First-principles data

- Ge1 S1 Sn1 Te1 in R3m, (11-20) face, 4.2 Å film: HSE06@PBE computed bandgap energy 1.55 eV
- PtS2 (platinum disulfide) in P-3m1: r2SCAN+rVV10 (remark: doubtful: it relaxed to a cell whose proportions differ from the given one's by over 8%) computed bandgap energy 0.80 eV; vs observed: band gap = 0.95 eV (layer-type structure)
- RuIrSi2 in P4/mmm: r2SCAN+SOC computed bandgap energy 0.00 eV
- L12-ordered Fe3Pd, (111) face, 4.2 Å film: vdW-DF computed bandgap energy 0.00 eV
- HfO2 in Pca21: PBE0@PBE computed bandgap energy 7.00 eV; vs observed: HfO2 (monoclinic, P21/c): band gap = 5.7 eV
- rock-salt ZrC in Fm-3m: PBE+rVV10L computed bandgap energy 0.00 eV
- ZrGeO4 (zirconium germanate) in I-4m2, (100) face, 3.9 Å film: HSEsol computed bandgap energy 4.76 eV
- Cd2 Se1 Te1 in P-4m2: WC computed bandgap energy 0.26 eV
- CO2 (carbon dioxide) in P3121, (0001) face, 7.7 Å film: PBE0@PBE computed bandgap energy 8.43 eV
- InBAlAs3 in Imm2: LDA computed bandgap energy 0.19 eV
- Al1 F6 Ga1 in R-3: PBE0@PBE computed bandgap energy 8.88 eV
- beta-germanium nitride in P63/m, (0001) face, 7.8 Å film: HSE06@PBE computed bandgap energy 1.86 eV